{"formula": "short-circuited Ru(0001)/Hf0.5Zr0.5O2(111)/Ru(0001) capacitor with a polar Pca2_1 film", "case": "6 cation planes thick, ordered alloy, hcp Ru strained to fit the film, abrupt single-domain model, polarization counted from cubic fluorite, with Sc in place of all the outermost cations and 1/2 O removed for each outermost cation at its top interface, polarized toward the top interface", "xc": "r2SCAN+rVV10", "remark": "not checked against measurements", "top-contact Schottky barrier for electrons minus that of the stoichiometric contact [eV]": 0.10}
{"formula": "short-circuited Mo(110)/Hf0.5Zr0.5O2(001)/Mo(110) capacitor with a polar Pca2_1 film", "case": "8 cation planes thick, ordered, bcc Mo electrode strained to the film, abrupt single-domain, cubic fluorite reference for P, outermost cation plane at the top interface fully replaced by Ta, 1/2 O excess per outermost cation there, P oriented away from the top interface", "xc": "TASK on r2SCAN+rVV10 geometries", "remark": "not checked against measurements", "top-contact Schottky barrier for electrons minus that of the stoichiometric contact [eV]": 0.60}